Simulation summary

According to PBE, rhombohedral ordered Mg<sub>0.5</sub>Cd<sub>0.5</sub>SnO<sub>3</sub> [R3, no. 146] (at 3 GPa) has a volume strain ε<sub>V</sub> of -2.212 %.
At the PBE level, tetragonal Al<sub>2</sub>CoMn [P4/mmm, no. 123] shows a formation energy of -0.45 eV atom⁻¹.
According to PBE+D3(BJ), Zr3Se2S4 [P-1] (on the lattice of Sn3Se2S4) has a calculated minimum direct band gap of 1.144 eV.
According to PBE, orthorhombic NbVSe<sub>4</sub> [Cmmm, no. 65] ((001) in-plane biaxial strain of +1%) has a calculated band gap E<sub>g</sub> of 0.00 eV.
At the PBEsol level, rhombohedral WNb [R-3m, no. 166] shows an electronic DOS in a window of about ±0.2 eV centered on the Fermi energy of 1.163 states/eV per atom and a mean Fermi velocity ⟨v<sub>F</sub>⟩ of 4.931 10⁵ m/s.
According to PBE, MgZnO2 [R3m] (+1.2% uniaxial strain along [11-20]) has a mean lateral strain ε<sub>lat</sub> of -0.417 %.
According to PBEsol, orthorhombic Sn<sub>2</sub>Cu<sub>3</sub>Ag<sub>3</sub> [Pmm2, no. 25] has a maximum distance from Cu to its first-shell neighbors of 3.065 Å.
According to rev-vdW-DF2, orthorhombic ordered Hf<sub>0.6</sub>Zr<sub>0.4</sub>N [Immm, no. 71] (-4.5% [010] uniaxial strain, lateral dimensions fixed) has an electronic DOS in a window of about ±0.2 eV centered on the Fermi energy of 0.281 states/eV per atom.
According to WC, hexagonal Ti<sub>3</sub>C<sub>2</sub>Ge [P6<sub>3</sub>/mmc, no. 194] has an electronic DOS in a window of about ±0.4 eV centered on the Fermi energy of 0.305 states/eV per atom.
At the PET-OMat-S (machine-learned potential) level, orthorhombic Al<sub>3</sub>Ga<sub>3</sub>Sb<sub>4</sub>As<sub>2</sub> [Pmm2, no. 25] shows a Debye temperature (elastic) of 284.5 K.
According to MACE-MPA-0 (machine-learned potential), CdIn2SiO6 [P-6m2] has a wavenumber of the lowest-lying optical phonon at the Brillouin zone centre (negative if imaginary) of -174.4 cm-1.
At the PBE level, FeN [P63/mmc] shows a magnetic moment per atom of 0.83 μ_B/atom.
According to rVV10, GaTa<sub>2</sub>C MAX phase has a calculated band gap E<sub>g</sub> of 0.00 eV.
At the PBE level, tetragonal CrZrNbN<sub>3</sub> [I4mm, no. 107] ((001) in-plane biaxial strain of -0.5%) shows an atomic volume of 10.8 A^3/atom.
At the PBE+D3(BJ) level, BiSbSe2Te [R3m] shows a hole effective mass (harmonic mean over directions) of 0.126 m₀, a modulus of rigidity (Hill average) of 24.63 GPa, a Young's modulus (Voigt–Reuss–Hill average) of 61.22 GPa, an elastic stiffness constant C<sub>11</sub> of 83.61 GPa and an elastic stiffness constant C<sub>12</sub> of 24.11 GPa.
According to PBE+U, rhombohedral Zn<sub>11</sub>Cd<sub>6</sub>Eu<sub>2</sub> [R-3m, no. 166] has a maximum local spin moment of 6.740 Bohr magnetons.
At the PBEsol level, trigonal In<sub>2</sub>Ni [P-3m1, no. 164] shows a formation energy of 0.06 eV atom⁻¹.
According to PBE+D3(BJ), monoclinic ordered W<sub>0.75</sub>Mo<sub>0.25</sub>SSe [Pm, no. 6] (ε_[010] = -0.75%, uniaxial) has a maximum distance from Se to its first-shell neighbors of 2.539 Å and a mean lateral strain ε<sub>lat</sub> of 0.126 %.
According to PBEsol, ilmenite cadmium metastannate (in the CaSnO<sub>3</sub> lattice) has an avg. NN distance r<sub>NN</sub> of 2.105 Å and an average nearest-neighbor distance at the 6-coordinate Cd site of 2.366 Å.
According to PBEsol+SOC, monoclinic NbTa<sub>2</sub>TiC<sub>4</sub> [P2/m, no. 10] has an electronic DOS in a window of about ±0.2 eV centered on the Fermi energy of 0.329 states/eV per atom.
At the SevenNet-0 (machine-learned potential) level, rhombohedral Ni<sub>2</sub>CoRuSi<sub>8</sub> [R3m, no. 160] shows an elastic stiffness constant C<sub>44</sub> of 15.91 GPa, a ν<sub>VRH</sub> of 0.454, a longitudinal wave speed c<sub>L</sub> in a polycrystal of 5.946 km/s, a transverse sound velocity v<sub>t</sub> of the polycrystalline aggregate of 1.726 km/s and a Debye temperature (elastic) of 245.0 K.
At the PBEsol+U level, tetragonal V<sub>2</sub>YLaO<sub>6</sub> [P4/mmm, no. 123] (remark: not the ground state; doubtful) shows a degree of spin polarisation around E<sub>F</sub> of 42.51 % and a maximum local spin moment of 0.913 Bohr magnetons.
According to r2SCAN, tetragonal SnZnPbSe<sub>4</sub> [I-4, no. 82] has an atomic volume of 31.5 A^3/atom.
When unstrained Al2CoZr6 (β1-K2UF6 type, P-62m) is measured, a = 7.93, c = 3.31 Å (X-ray powder diffraction) and the density is 6.08 g/cm³ (X-ray density, X-ray powder diffraction). According to PBEsol, hexagonal Al<sub>2</sub>CoZr<sub>6</sub> [P-62m, no. 189] (ε_[11-20] = +3%, uniaxial) has an a of 7.858 Å, a c of 3.261 Å, a ρ of 6.171 g/cc, an avg. NN distance r<sub>NN</sub> of 2.756 Å, a shortest Zr–neighbor distance in the first coordination shell of 2.560 Å and a maximum distance from Zr to its first-shell neighbors of 3.274 Å.